DFT results

compound & system & theory & remark & ΔE_seg from a substitutional site in bulk CoSi (negative = attractive) [eV] \\
\hline
Si substituting for Co at the coincidence interface of B20 CoSi(001) with Ti(0001) & substituting for Co 0.4 Å from the interface plane, one antisite atom per 1.15 nm², matched at 6:15 surface cells, rotated by 0°, Ti strained by 3.4% and -0.5% & r²SCAN & not checked against measurements; an idealized interface, with no sites tried inside the Ti; the partner has distorted; a lower, rearranged form isn't counted; may not be fully relaxed; the host has moments that may be an artifact; the interface was relaxed in a higher electronic state & -1.97 \\